Relaxed structures from a DFT study of interstitial O near the interface of amorphous ZrO2 on amorphous Al2O3

They can include metastable forms and reference structures, such as a clean host or a free molecule. Learned potentials proposed many of the starting structures, and made any amorphous part.

A periodic cell (Al52O159Zr40, charge -1, net moment 1 μB), relaxed in HSE06:
251
Lattice="11 0 0 0 11 0 0 0 23.5601" pbc="T T T"
O 0.729 4.47 0.141
Zr 0.063 6.519 0.236
Zr 1.177 9.491 0.287
Zr 4.656 2.262 0.439
O 3.989 5.335 0.399
O 6.93 7.243 0.408
O 2.364 0.152 0.46
O 9.632 3.033 0.525
Zr 8.138 1.733 0.737
Zr 4.431 9.997 0.998
O 9.79 8.034 1.089
Zr 7.927 8.87 1.076
O 4.296 7.705 1.389
O 8.511 10.887 1.36
O 7.457 5.029 1.51
O 1.292 7.73 1.509
O 0.937 1.935 1.64
O 6.203 9.781 1.785
Zr 5.414 5.754 1.873
O 4.279 1.047 1.972
O 5.024 3.638 2.023
O 10.229 5.655 2.076
Zr 0.035 3.766 2.184
O 0.559 10.035 2.214
O 6.899 1.607 2.422
O 3.159 9.792 2.578
Zr 2.056 0.59 2.755
Zr 10.666 8.279 2.937
O 1.651 4.3 3.112
O 8.468 9.035 3.122
Zr 2.992 7.852 3.212
Zr 8.372 5.367 3.297
O 6.747 6.731 3.31
O 3.959 6.071 3.359
Zr 7.394 10.848 3.405
Zr 5.205 2.328 3.585
O 9.539 3.592 3.611
O 1.216 7.131 3.949
O 3.321 1.541 4.133
O 9.062 0.729 4.193
O 7.015 3.977 4.189
O 9.456 6.994 4.289
O 0.998 0.749 4.472
O 6.113 9.631 4.48
Zr 2.777 4.859 4.631
O 4.495 3.829 4.764
Zr 7.516 7.99 4.849
O 6.566 1.426 4.938
O 10.966 9.081 4.853
Zr 8.368 2.535 5.018
O 3.526 8.421 5.038
Zr 10.38 10.869 5.544
O 1.812 3.355 5.684
O 7.531 6.066 5.74
O 8.56 9.591 5.734
Zr 0.164 7.174 5.762
Zr 2.361 1.382 5.992
Zr 5.926 4.729 6.028
O 1.74 5.881 6.103
Zr 4.815 9.456 6.151
O 10.023 1.948 6.293
O 4.198 0.427 6.357
O 10.277 5.455 6.481
O 4.235 5.873 6.497
O 6.481 8.338 6.614
O 7.809 3.585 6.662
O 1.303 10.864 6.782
O 5.003 3.211 7.249
Zr 0.749 4.139 7.251
O 1.07 8.054 7.365
Zr 8.493 5.4 7.57
O 9.942 10.485 7.61
O 7.763 0.813 7.673
Zr 5.729 1.342 7.681
Zr 2.925 6.867 7.688
Zr 7.863 9.561 7.654
O 8.912 7.57 7.915
O 3.733 8.723 7.932
O 1.601 2.343 7.964
O 6.452 5.273 8.022
O 5.832 10.28 8.02
Zr 9.547 1.609 8.28
O 10.052 3.741 8.432
Zr 0.732 9.851 8.436
O 1.604 5.433 8.527
O 3.969 0.977 8.976
Zr 5.138 4.186 9.084
O 6.14 2.375 9.393
O 4.131 6.035 9.475
O 0.023 0.768 9.558
O 8.619 5.598 9.589
O 8.416 9.52 9.643
Zr 4.284 10.014 9.57
O 3.245 3.617 9.767
O 2.16 10.411 9.816
Zr 2.208 1.776 9.857
Zr 9.384 7.521 9.968
O 0.061 8.677 9.995
O 8.965 2.201 10.129
O 5.754 8.521 10.202
O 2.315 7.394 10.265
Zr 2.201 5.317 10.48
Zr 9.615 4.103 10.634
O 0.883 3.755 10.714
O 5.697 10.973 10.8
O 5.535 4.037 11.15
O 10.573 6.09 11.129
Zr 4.451 7.299 11.128
Zr 7.227 9.715 11.243
Zr 5.523 1.904 11.329
Zr 10.12 0.92 11.502
Zr 1.513 8.963 11.534
O 3.625 9.123 11.456
O 3.599 1.664 11.598
O 8.354 7.9 11.606
O 1.217 1.482 11.872
O 8.119 0.459 11.978
O 8.191 4.469 12.124
O 3.201 5.916 12.224
O 6.122 6.591 12.22
O 10.871 10.095 12.236
O 10.152 2.819 12.259
Al 6.489 4.87 12.292
Al 0.853 3.236 12.459
Al 10.737 6.315 12.889
O 1.096 7.507 12.978
Al 2.635 1.256 13.083
O 6.304 2.048 13.145
Al 7.507 7.378 13.124
O 6.946 9.131 13.191
O 0.623 4.834 13.291
O 2.036 10.424 13.355
Al 8.006 1.363 13.596
O 2.114 2.934 13.738
O 9.042 6.341 13.667
O 9.827 0.774 13.778
Al 2.684 6.636 13.82
O 4.094 0.615 13.994
O 6.578 4.682 14.04
Al 0.258 10.613 13.996
Al 8.356 4.57 14.11
O 3.598 8.17 14.054
O 8.659 2.854 14.421
Al 3.483 9.94 14.384
Al 5.483 1.383 14.745
O 4.288 5.899 14.719
O 7.026 0.432 14.801
Al 1.506 4.217 14.942
O 6.765 7.322 14.897
Al 6.883 9.674 14.869
Al 10.223 2.082 15.068
O 0.824 1.052 15.153
O 1.763 6.037 15.242
Al 4.91 7.553 15.188
Al 5.358 4.679 15.296
O 5.181 9.488 15.4
O 10.88 9.541 15.38
O 5.114 2.952 15.525
O 10.88 3.739 15.583
O 8.281 9.139 15.791
O 8.363 5.145 15.944
Al 8.235 7.256 16.019
O 2.836 10.276 15.987
O 10.001 6.9 16.183
O 9.434 1.167 16.341
O 2.464 4.12 16.533
Al 0.115 8.197 16.54
Al 1.569 0.354 16.601
Al 10.174 5.075 16.634
Al 9.434 10.317 16.604
O 5.101 0.819 16.792
O 4.524 7.436 16.889
Al 4.367 10.207 17.027
O 5.822 4.905 17.078
Al 2.143 5.946 17.076
Al 5.357 2.478 17.233
O 1.671 7.783 17.311
Al 7.603 4.575 17.499
O 7.11 2.759 17.571
O 0.175 10.8 17.645
Al 8.458 1.615 17.692
O 0.523 5.537 17.707
O 7.499 7.17 17.663
O 2.315 1.441 17.774
O 10.084 9.057 17.795
O 8.125 10.896 17.878
Al 2.416 3.17 17.998
O 9.416 4.179 18.008
Al 5.8 7.724 17.999
O 5.646 9.482 18.154
O 3.031 10.098 18.389
O 4.253 3.226 18.472
Al 4.893 5.097 18.624
O 3.167 5.603 18.68
Al 2.161 8.637 18.763
Al 7.039 10.147 18.974
O 1.097 3.541 19.167
O 9.145 1.968 19.263
O 7.633 5.082 19.259
Al 10.786 10.419 19.348
Al 0.098 5.11 19.391
O 5.54 6.665 19.36
Al 2.675 0.462 19.496
Al 8.073 6.877 19.469
Al 8.795 3.736 19.715
O 9.811 6.744 19.747
O 7.673 8.722 19.747
O 0.714 8.966 19.77
O 0.937 0.588 20.004
O 3.09 7.956 20.065
O 6.71 0.377 20.254
O 2.786 2.053 20.304
O 5.317 4.446 20.334
Al 1.009 2.309 20.435
O 1.117 6.215 20.379
Al 3.974 3.265 20.546
Al 2.872 6.181 20.475
O 9.474 10.69 20.51
Al 8.294 1.205 20.656
O 10.193 4.16 20.742
Al 0.064 7.592 20.664
O 3.76 10.647 20.765
O 7.789 2.937 20.95
Al 5.831 6.035 21.101
O 2.974 4.543 21.331
O 7.394 6.883 21.265
Al 3.977 8.868 21.303
Al 5.292 0.275 21.439
O 5.045 2.224 21.535
Al 7.246 8.612 21.46
O 5.67 9.342 21.658
Al 6.394 3.386 21.805
O 4.39 6.912 21.769
O 0.481 2.428 22.12
Al 9.539 10.555 22.277
O 8.505 0.97 22.42
O 0.112 8.13 22.375
O 6.434 4.994 22.479
Al 10.341 3.848 22.587
O 8.37 9.276 22.621
O 9.434 5.49 22.939
O 1.999 6.375 22.949
O 3.185 8.877 22.991
O 0.053 10.932 23.048
Al 2.515 4.599 23.092
O 5.123 0.359 23.213
O 6.585 2.662 23.448
O 2.806 2.804 23.41
Al 7.734 5.759 23.401
Al 3.573 7.048 23.405
Al 1.323 1.562 23.476

A periodic cell (Al52O159Zr40, charge -1, net moment 1 μB), relaxed in HSE06:
251
Lattice="11 0 0 0 11 0 0 0 23.5601" pbc="T T T"
O 0.723 4.458 0.141
Zr 0.052 6.505 0.265
Zr 1.167 9.494 0.274
O 2.36 0.16 0.442
Zr 4.667 2.267 0.436
O 4.018 5.348 0.374
O 6.903 7.225 0.422
O 9.626 3.019 0.528
Zr 8.127 1.726 0.721
Zr 4.417 10.004 0.989
O 9.743 7.995 1.117
Zr 7.907 8.864 1.069
O 4.278 7.717 1.381
O 8.49 10.881 1.357
O 7.449 5.019 1.52
O 1.256 7.752 1.529
O 0.944 1.938 1.63
O 6.184 9.772 1.787
Zr 5.412 5.768 1.865
O 4.267 1.051 1.965
O 5.015 3.646 2.021
O 10.214 5.624 2.083
Zr 0.021 3.748 2.191
O 0.536 10.059 2.203
O 6.883 1.611 2.406
O 3.138 9.797 2.567
Zr 2.05 0.594 2.751
Zr 10.653 8.309 2.94
O 1.643 4.295 3.111
O 8.455 9.046 3.125
Zr 2.978 7.857 3.206
Zr 8.369 5.364 3.305
O 3.946 6.077 3.348
O 6.746 6.732 3.315
Zr 7.381 10.853 3.392
Zr 5.198 2.337 3.581
O 9.532 3.582 3.624
O 1.207 7.133 3.951
O 3.319 1.545 4.131
O 9.049 0.724 4.201
O 7.009 3.975 4.198
O 9.453 7 4.29
O 0.994 0.755 4.471
O 6.115 9.637 4.486
Zr 2.769 4.863 4.621
O 4.489 3.837 4.767
Zr 7.515 7.992 4.849
O 6.557 1.429 4.931
O 10.971 9.089 4.857
Zr 8.36 2.532 5.026
O 3.523 8.433 5.028
Zr 10.377 10.875 5.549
O 1.809 3.358 5.683
O 7.531 6.063 5.747
O 8.571 9.577 5.747
Zr 0.161 7.175 5.758
Zr 2.362 1.386 5.989
Zr 5.922 4.733 6.035
O 1.742 5.883 6.103
Zr 4.814 9.459 6.147
O 10.022 1.947 6.299
O 4.2 0.431 6.357
O 10.276 5.454 6.484
O 4.241 5.887 6.503
O 6.479 8.338 6.614
O 7.806 3.581 6.673
O 1.306 10.869 6.783
Zr 0.751 4.141 7.249
O 5.003 3.215 7.26
O 1.068 8.055 7.367
Zr 8.493 5.396 7.577
O 9.948 10.488 7.617
O 7.764 0.812 7.672
Zr 5.729 1.343 7.683
Zr 2.927 6.869 7.69
Zr 7.864 9.556 7.654
O 8.912 7.561 7.923
O 3.731 8.727 7.932
O 1.609 2.346 7.966
O 6.454 5.271 8.033
O 5.834 10.281 8.021
Zr 9.546 1.609 8.284
O 10.058 3.737 8.437
Zr 0.741 9.849 8.433
O 1.605 5.435 8.527
O 3.971 0.975 8.973
Zr 5.144 4.183 9.098
O 6.139 2.368 9.402
O 4.136 6.035 9.482
O 0.028 0.772 9.565
O 8.63 5.588 9.601
O 8.43 9.514 9.64
Zr 4.291 10.013 9.569
O 3.246 3.622 9.776
O 2.165 10.414 9.816
Zr 2.219 1.778 9.855
Zr 9.399 7.516 9.967
O 0.066 8.688 10.005
O 8.969 2.201 10.139
O 5.762 8.518 10.202
O 2.322 7.402 10.264
Zr 2.195 5.322 10.48
Zr 9.631 4.097 10.639
O 0.879 3.75 10.721
O 5.718 10.974 10.796
O 10.594 6.09 11.129
Zr 4.458 7.297 11.132
O 5.557 4.024 11.164
Zr 7.241 9.711 11.233
Zr 5.542 1.897 11.346
Zr 10.143 0.914 11.501
Zr 1.524 8.972 11.534
O 3.635 9.131 11.453
O 3.615 1.667 11.595
O 8.372 7.893 11.606
O 1.233 1.48 11.877
O 8.157 0.439 11.997
O 8.221 4.463 12.154
O 3.202 5.911 12.21
O 6.138 6.572 12.208
O 10.157 2.805 12.278
Al 6.512 4.855 12.306
O 10.881 10.104 12.259
Al 0.86 3.232 12.469
Al 10.754 6.32 12.891
O 1.109 7.513 12.971
Al 2.657 1.258 13.083
Al 7.519 7.361 13.116
O 6.351 2.036 13.157
O 6.937 9.11 13.167
O 0.63 4.833 13.293
O 2.052 10.423 13.367
Al 8.047 1.369 13.605
O 2.127 2.935 13.741
O 9.071 6.352 13.688
O 9.844 0.785 13.839
Al 2.69 6.634 13.806
O 4.141 0.607 13.962
O 3.627 8.159 14.011
Al 0.266 10.621 14.016
Al 8.386 4.559 14.126
O 6.609 4.668 14.054
Al 3.53 9.928 14.348
O 8.683 2.84 14.501
O 4.297 5.881 14.673
O 7.085 0.414 14.812
Al 5.516 1.368 14.764
Al 6.869 9.657 14.828
Al 1.53 4.233 14.948
O 6.767 7.284 14.873
Al 10.273 2.085 15.124
O 0.88 1.052 15.164
O 1.775 6.051 15.229
Al 4.922 7.526 15.153
Al 5.36 4.676 15.284
O 5.2 9.469 15.369
O 10.775 9.608 15.409
O 5.116 2.952 15.503
O 10.905 3.76 15.605
O 8.223 9.09 15.776
O 8.406 5.188 15.944
Al 8.242 7.217 16.008
O 2.922 10.273 15.957
O 10.011 6.996 16.295
O 9.628 1.142 16.491
O 2.499 4.151 16.52
Al 9.255 10.339 16.504
Al 1.703 0.374 16.562
O 5.147 0.829 16.737
Al 10.208 5.131 16.655
Al 0.08 8.358 16.666
O 4.509 7.4 16.847
Al 4.426 10.211 17.005
O 5.825 4.91 17.064
Al 2.157 6 17.067
Al 5.375 2.495 17.211
O 1.65 7.802 17.327
O 7.136 2.802 17.523
Al 7.614 4.627 17.5
Al 8.457 1.648 17.683
O 0.559 5.547 17.716
O 7.487 7.124 17.653
O 0.837 10.308 17.743
O 7.959 10.971 17.748
O 2.349 1.49 17.75
O 10.015 9.378 17.847
Al 2.431 3.223 17.994
O 9.431 4.229 18.024
Al 5.78 7.685 17.966
O 5.673 9.44 18.104
O 3.188 10.156 18.411
O 4.277 3.225 18.459
Al 4.893 5.071 18.621
O 3.167 5.581 18.675
Al 2.098 8.791 18.715
Al 7.021 10.16 18.939
O 1.089 3.551 19.149
O 9.127 1.976 19.253
O 7.62 5.083 19.273
O 5.515 6.651 19.341
Al 10.785 10.364 19.315
Al 0.099 5.113 19.387
Al 2.673 0.512 19.47
Al 8.072 6.884 19.465
Al 8.79 3.747 19.719
O 7.696 8.748 19.709
O 9.81 6.734 19.75
O 0.891 0.628 19.905
O 0.682 8.945 19.85
O 3.053 8.005 19.997
O 6.691 0.382 20.232
O 2.755 2.083 20.307
O 5.311 4.439 20.344
Al 0.968 2.327 20.416
O 1.114 6.194 20.413
Al 2.873 6.22 20.425
O 9.462 10.707 20.478
Al 8.278 1.208 20.645
Al 3.948 3.282 20.58
O 10.2 4.135 20.744
Al 0.058 7.561 20.704
O 3.706 10.689 20.8
O 7.778 2.937 20.944
Al 5.816 6.047 21.087
O 7.366 6.917 21.231
O 2.967 4.577 21.334
Al 3.934 8.893 21.261
Al 5.27 0.28 21.432
Al 7.229 8.643 21.415
O 5.029 2.23 21.546
O 5.642 9.352 21.6
O 4.349 6.926 21.723
Al 6.382 3.404 21.788
O 0.479 2.413 22.119
Al 9.523 10.546 22.245
O 8.488 0.961 22.407
O 0.087 8.099 22.413
O 6.443 5.014 22.46
Al 10.34 3.839 22.592
O 8.344 9.275 22.607
O 9.424 5.479 22.941
O 1.989 6.383 23.014
O 3.176 8.883 22.974
O 0.035 10.897 23.02
Al 2.515 4.619 23.092
O 5.145 0.358 23.213
O 6.585 2.684 23.438
O 2.817 2.821 23.404
Al 7.73 5.747 23.421
Al 3.577 7.061 23.387
Al 1.356 1.59 23.47

A periodic cell (Al52O159Zr40, charge -2), relaxed in HSE06:
251
Lattice="11 0 0 0 11 0 0 0 23.5601" pbc="T T T"
O 0.709 4.445 0.128
Zr 0.036 6.497 0.253
Zr 1.158 9.484 0.258
O 2.354 0.154 0.435
Zr 4.661 2.269 0.425
O 4.005 5.346 0.372
O 6.877 7.243 0.418
O 9.618 3.011 0.521
Zr 8.12 1.716 0.692
Zr 4.409 9.999 0.973
O 9.725 7.981 1.121
Zr 7.902 8.872 1.066
O 4.268 7.715 1.372
O 8.475 10.882 1.369
O 7.445 5.045 1.491
O 1.24 7.751 1.529
O 0.938 1.929 1.615
Zr 5.411 5.774 1.843
O 6.171 9.769 1.788
O 4.252 1.057 1.959
O 5.015 3.651 2.014
O 10.213 5.613 2.075
Zr 0.017 3.738 2.174
O 0.53 10.059 2.199
O 6.872 1.614 2.391
O 3.138 9.797 2.561
Zr 2.047 0.592 2.739
Zr 10.651 8.31 2.933
O 1.639 4.282 3.103
O 8.452 9.049 3.126
Zr 2.976 7.857 3.198
Zr 8.367 5.365 3.271
O 3.944 6.079 3.342
O 6.747 6.733 3.313
Zr 7.375 10.862 3.38
Zr 5.194 2.343 3.57
O 9.528 3.576 3.608
O 1.21 7.125 3.949
O 3.316 1.547 4.127
O 9.044 0.72 4.203
O 7.013 3.985 4.189
O 9.452 6.996 4.282
O 0.993 0.753 4.466
O 6.12 9.644 4.489
Zr 2.763 4.862 4.607
O 4.487 3.844 4.764
Zr 7.517 7.992 4.845
O 6.557 1.438 4.915
O 10.977 9.087 4.853
Zr 8.36 2.536 5.017
O 3.528 8.44 5.018
Zr 10.376 10.873 5.548
O 1.806 3.359 5.679
O 7.524 6.075 5.761
Zr 0.167 7.175 5.756
O 8.582 9.566 5.753
Zr 2.36 1.386 5.983
Zr 5.925 4.737 6.035
O 1.75 5.885 6.102
Zr 4.815 9.463 6.146
O 10.02 1.943 6.294
O 4.199 0.435 6.357
O 10.282 5.457 6.485
O 4.251 5.895 6.515
O 6.479 8.345 6.614
O 7.81 3.588 6.663
O 1.306 10.869 6.781
O 5.01 3.219 7.261
Zr 0.758 4.141 7.253
O 1.068 8.055 7.368
Zr 8.496 5.403 7.575
O 9.951 10.489 7.619
O 7.763 0.812 7.673
Zr 5.726 1.346 7.696
Zr 2.933 6.871 7.698
Zr 7.867 9.557 7.656
O 8.914 7.563 7.926
O 3.731 8.733 7.93
O 1.615 2.347 7.963
O 6.461 5.27 8.039
O 5.835 10.282 8.022
Zr 9.55 1.605 8.286
O 10.066 3.731 8.432
Zr 0.747 9.853 8.44
O 1.61 5.437 8.529
O 3.978 0.978 8.978
Zr 5.146 4.189 9.105
O 6.142 2.373 9.408
O 4.14 6.041 9.488
O 0.034 0.77 9.565
O 8.643 5.59 9.597
O 8.434 9.514 9.64
Zr 4.294 10.015 9.575
O 3.251 3.628 9.774
O 2.172 10.421 9.816
Zr 2.219 1.786 9.864
Zr 9.41 7.514 9.971
O 0.071 8.697 10.013
O 8.97 2.196 10.133
O 5.764 8.52 10.204
O 2.327 7.408 10.268
Zr 2.192 5.33 10.489
Zr 9.637 4.089 10.639
O 0.893 3.737 10.719
O 5.726 10.979 10.798
O 10.619 6.086 11.12
Zr 4.463 7.301 11.146
O 5.561 4.029 11.167
Zr 7.248 9.712 11.237
Zr 5.54 1.902 11.355
Zr 10.153 0.903 11.514
O 3.64 9.139 11.453
O 3.61 1.674 11.597
O 8.383 7.89 11.606
Zr 1.526 8.977 11.557
O 1.238 1.471 11.876
O 8.169 0.433 12.004
O 8.234 4.464 12.142
O 3.21 5.904 12.208
O 6.152 6.57 12.205
O 10.16 2.801 12.261
Al 6.528 4.852 12.31
O 10.886 10.099 12.284
Al 0.862 3.222 12.473
Al 10.772 6.314 12.891
O 1.125 7.507 12.963
Al 2.658 1.248 13.095
O 6.367 2.057 13.147
Al 7.534 7.354 13.126
O 6.945 9.104 13.161
O 0.633 4.821 13.286
O 2.056 10.421 13.387
Al 8.066 1.39 13.607
O 2.12 2.919 13.748
O 9.095 6.346 13.676
O 9.868 0.814 13.832
Al 2.717 6.627 13.816
O 4.161 0.61 13.945
O 3.647 8.159 13.994
Al 8.41 4.571 14.149
O 6.633 4.673 14.056
Al 0.255 10.619 14.069
Al 3.552 9.929 14.358
O 8.702 2.85 14.508
O 4.322 5.889 14.651
O 7.094 0.43 14.79
Al 5.521 1.377 14.775
Al 6.876 9.681 14.811
O 6.795 7.265 14.871
Al 1.536 4.222 14.963
Al 4.952 7.534 15.143
O 0.889 1.033 15.209
Al 10.291 2.079 15.16
O 1.796 6.03 15.217
Al 5.38 4.693 15.284
O 5.217 9.47 15.344
O 10.714 9.632 15.445
O 5.127 2.973 15.491
O 10.908 3.769 15.622
O 8.182 9.102 15.788
O 8.434 5.207 15.945
Al 8.28 7.257 16.032
O 2.977 10.28 15.967
O 10.041 7.046 16.337
O 9.619 1.143 16.512
O 2.51 4.142 16.52
Al 1.712 0.31 16.61
Al 9.207 10.321 16.581
O 5.183 0.856 16.703
Al 10.222 5.186 16.663
O 4.537 7.386 16.831
Al 0.065 8.497 16.826
Al 4.479 10.23 17.013
O 5.818 4.923 17.068
Al 2.155 6.019 17.069
Al 5.393 2.523 17.203
O 1.671 7.779 17.335
O 7.148 2.865 17.524
Al 7.619 4.721 17.525
O 7.883 0.043 17.744
Al 8.443 1.686 17.678
O 0.581 5.536 17.724
O 7.497 7.045 17.665
O 0.963 10.165 17.713
O 2.362 1.477 17.751
O 9.804 9.332 17.922
Al 2.417 3.208 17.987
Al 5.797 7.664 17.96
O 5.755 9.415 18.045
O 9.436 4.32 18.069
O 4.275 3.218 18.457
O 3.352 10.17 18.457
Al 4.883 5.061 18.623
O 3.168 5.575 18.674
Al 2.113 8.875 18.653
Al 7.056 10.142 18.944
O 1.067 3.531 19.14
O 9.116 2.009 19.247
Al 10.759 10.293 19.185
O 7.594 5.09 19.328
O 5.509 6.646 19.348
Al 2.661 0.502 19.442
Al 0.075 5.1 19.379
Al 8.077 6.885 19.5
Al 8.768 3.758 19.733
O 7.644 8.709 19.745
O 0.855 0.602 19.83
O 9.802 6.725 19.784
O 0.685 8.937 19.844
O 3.034 8.019 19.976
O 6.678 0.357 20.248
O 2.729 2.067 20.304
O 5.295 4.424 20.346
Al 0.933 2.282 20.383
O 1.102 6.171 20.421
Al 2.858 6.233 20.394
O 9.447 10.707 20.431
Al 8.273 1.199 20.625
Al 3.918 3.272 20.573
Al 0.072 7.562 20.689
O 10.181 4.129 20.755
O 7.758 2.923 20.949
O 3.658 10.697 20.854
Al 5.794 6.037 21.083
Al 3.894 8.902 21.248
O 2.958 4.579 21.328
O 7.355 6.9 21.296
Al 5.246 0.272 21.433
Al 7.191 8.634 21.448
O 5.001 2.224 21.55
O 5.604 9.344 21.629
O 4.325 6.921 21.715
Al 6.356 3.4 21.772
O 0.468 2.392 22.101
Al 9.532 10.53 22.186
O 8.501 0.949 22.393
O 0.082 8.095 22.413
O 6.401 5.002 22.467
Al 10.332 3.827 22.578
O 8.337 9.279 22.606
O 9.411 5.478 22.937
O 1.973 6.376 23.028
O 3.15 8.872 22.977
O 0.026 10.881 23.003
Al 2.503 4.615 23.076
O 5.153 0.362 23.221
O 6.577 2.679 23.426
O 2.807 2.819 23.4
Al 7.707 5.782 23.363
Al 3.562 7.056 23.377
Al 1.353 1.582 23.45
